compound & symmetry & system & observed & method & remark & result \\
\hline
Si4GeSn3 & Pmm2 & biaxially strained by +0.8% in the (010) plane & - & HSE & without LO-TO splitting & highest Γ-point phonon frequency 439 cm-1 \\
Al8Y3Ba & P3m1 & - & - & HSE & doubtful: it includes the strain energy of another functional's geometry & ΔEf -0.44 eV/atom \\
PbAg2BeTe4 & I-42m & - & - & GGA-PBEsol & - & average DOS within approximately ±0.2 eV of the Fermi level 0.474 states/eV per atom \\
LuScAu2O6 & P2/m & +1.5% biaxial strain in the (100) plane & - & HISS & - & calculated electronic band gap 2.46 eV \\
Ti2Ge & P4/nmm & - & - & HSE & - & ΔEf -0.63 eV/atom \\
Mo3TiCN & Imm2 & - & - & rev-vdW-DF2 & doubtful: it includes the strain energy of another functional's geometry & ΔEf -0.51 eV/atom \\
AlGa3PAs3 & Amm2 & biaxially strained by -0.75% in the (001) plane & - & PBEsol+D3(BJ) & - & lowest optical phonon frequency at Γ (imaginary shown as negative) 53.55 cm-1 \\
KRb3Po2 & P-4m2 & - & - & r²SCAN & - & electron effective mass 0.28 m_0 \\
rhombohedral graphite (carbon) & - & under an applied pressure of 1 GPa & C (diamond, Fd-3m) at ambient pressure: highest zone-centre phonon 1332 cm⁻¹ (single crystal, Raman) & rev-vdW-DF2 & without LO-TO splitting & highest Γ-point phonon frequency 1561 cm-1 \\
ZrFe4Si3 & P4/mmm & - & - & HSE & - & G_VRH 155.2 GPa; Young's modulus (Voigt–Reuss–Hill average) 386.7 GPa; elastic modulus C11 457.1 GPa; elastic modulus C12 163.2 GPa; elastic modulus C13 139.4 GPa; elastic modulus C33 487.8 GPa \\
Ti2BaP2 & I4/mmm & - & - & PET-OMat-S (machine-learned potential) & - & K0 58 GPa \\
Ba5Sb4O15 & P-3m1 & - & - & GGA-PBEsol & - & K0 112 GPa \\